Mg3Cu2Zn9 (space group Immm); DFT (r2SCAN); electrons per atom (filled shells, Cu 3d): 9.8; band centre from the Fermi level (filled shells, Cu 3d): -3.51 eV; electrons per atom (filled shells, Zn 3d): 10; band centre from the Fermi level (filled shells, Zn 3d): -7.73 eV
Fr3Co2Br8 (space group R-3m); r2SCAN+U+rVV10; plasma frequency: 0.99 eV; rms Fermi velocity: 1.42 ×10⁵ m/s; resistivity times mean free path: 81.9 ×10⁻¹⁶ Ω m²; lowest plasma frequency: 0.21 eV; highest plasma frequency: 1.21 eV; resistivity times mean free path along best axis: 56.1 ×10⁻¹⁶ Ω m²
Gd(OH)Se (space group P21/m); DFT (r2SCAN); elastic constant (C44): 27.1 GPa; elastic constant (C55): 27.7 GPa; elastic constant (C66): 21.8 GPa; elastic constant (C15): 2.1 GPa; elastic constant (C25): 4.3 GPa; elastic constant (C35): -0.5 GPa
C14H12FeN2O6 (space group C2/c); r2SCAN+rVV10; electron mass (along b): 4.8 m_e; electron mass (at 2° from [10−1]): 5.2 m_e; electron mass (at 28° from [101]): 14 m_e